Simulation summary

crystal	symmetry	case	theory	remark	result
rhombohedral Zr2CAs	R3m	-	DFT (PBEsol)	-	lowest ω_opt(Γ) (< 0 if imaginary) 151.2 cm-1; phonon-induced electrical resistivity parallel to the basal plane at 300 K 54.09 micro-ohm cm; phonon-limited resistivity along the c axis at 300 K 61.15 micro-ohm cm; total EPC strength λ 0.880; electron mean free path λ (300 K) 2.252 nm
HfZrNi4B4	Cmmm	-	MACE-MPA-0 (machine-learned potential)	-	ΔHf -0.7 eV/atom
orthorhombic Sc4Nb3Se	Cmmm	-	DFT (r2SCAN)	-	ΔHf 0.2 eV/atom
Ga3BP4	R3m	-	PET-OMat-S (machine-learned potential)	-	ΔHf -0.2 eV/atom
scheelite scandium vanadate	-	+1.5% biaxial strain parallel to (001), zero out-of-plane strain	DFT (PBEsol)	-	total (electronic + ionic) dielectric constant 26
tetragonal Ba2Sc2O5	P4/mmm	-	rigid-ion Morse (force field)	-	lowest ω_opt(Γ) (< 0 if imaginary) 84.71 cm-1
YScCu2	P4/mmm	-	PET-MAD-S 1.6 (machine-learned potential)	-	lowest ω_opt(Γ) (< 0 if imaginary) 90.09 cm-1
monoclinic Ni3Ag	C2/m	-	HSEsol	-	cell volume per atom 12 Å³/atom
BeZnTe2	I-42d	-	DFT (r2SCAN)	-	ΔHf -0.5 eV/atom
rhombohedral BeHgMg2S4	R3m	-	DFT (r2SCAN)	-	ΔHf -1.1 eV/atom
tetragonal cadmium diarsenide	I4122	-1.5% biaxial strain parallel to (110)	optPBE-vdW	-	cell volume per atom 26 Å³/atom
trigonal Ca2RuZn6	P-3m1	-	SOGGA	-	cell volume per atom 17 Å³/atom
rhombohedral KAg2YCl6	R-3	-	DFT (r2SCAN)	-	calculated band gap 3.8 eV
monoclinic CaMgSc4In6	C2/m	-	DFT (r2SCAN)	-	calculated band gap 0.0 eV
orthorhombic Sr2CdO3	Immm	-	DFT (r2SCAN)	-	mass density 5.928 g/cm3; average nearest-neighbor distance 2.444 Å; unit cell dimension a 3.536 Å; length of lattice vector b 5.059 Å; unit-cell parameter c 10.51 Å; average distance from the Sr site to its 6 nearest neighbors 2.528 Å
cubic NaSrAs	F-43m	-	DFT (PBEsol)	doubtful	directional harmonic mean hole mass ⟨1/mh*⟩⁻¹ 1.122 m0
rhombohedral TeSe2	R-3m	+3% biaxial strain parallel to (0001)	rev-vdW-DF2	-	cell volume per atom 29 Å³/atom
tetragonal LaLuV2O8	I-4m2	+1% biaxial strain parallel to (001)	DFT (r2SCAN)	-	lowest ω_opt(Γ) (< 0 if imaginary) 91.73 cm-1; mean high-frequency relative permittivity 3.993; mean long-wavelength refractive index 1.998; birefringence (ne − no) 0.197
orthorhombic PtRhCu2	Cmmm	-	LDA+SOC	-	DOS within ~0.2 eV of EF 1.365 states/eV per atom
tetragonal NiPdAu2In8	I4/mmm	-	BEEF-vdW	-	ΔHf -0.2 eV/atom
tetragonal NiCoS2	P-4m2	uniaxially strained by +0.5% along [100]	optB88-vdW	-	calculated band gap 0.0 eV
Ag2BiGaS4	I-4	-	hybrid DFT (HSE06)	-	cell volume per atom 25 Å³/atom
tetragonal BaCaSb2N2	P-4m2	-	MS-PBEl	-	cell volume per atom 22 Å³/atom
Ba2MgCd3Ge4	C222	+0.5% biaxial strain in the (001) plane	DFT (PBEsol)	doubtful	DOS within ~0.2 eV of EF 0.400 states/eV per atom
monoclinic K3Al2GaSb3H3	Cm	-	DFT (r2SCAN)	-	average electron effective mass 0.31 m0
Ga2AsSb	Cm	-	DFT (r2SCAN)	-	lowest ω_opt(Γ) (< 0 if imaginary) 50.71 cm-1
cubic MgZrIrRh	F-43m	-	SevenNet-l3i5 (machine-learned potential)	without LO-TO splitting	ω_max(Γ) 258 cm-1
trigonal GaAl3P3Sb	P3m1	-	rev-vdW-DF2	-	cell volume per atom 23 Å³/atom
orthorhombic Ca2Sn4Se5S	Cmmm	-	rev-vdW-DF2	-	ΔHf -1.0 eV/atom
H2GaCl5	P1	-	r2SCAN+D3(BJ)	-	unit cell dimension a 5.143 Å; length of lattice vector b 6.415 Å; unit-cell parameter c 6.552 Å; mass density 2.236 g/cm3; average nearest-neighbor distance 1.696 Å
tetragonal CdSnZn2Te4	I-4	uniaxially strained by -1.5% along [001]	hybrid DFT (HSE06)	without LO-TO splitting	ω_max(Γ) 168 cm-1
Zr3Co6AlIn2	Immm	-	hybrid DFT (HSE06)	-	calculated band gap 0.0 eV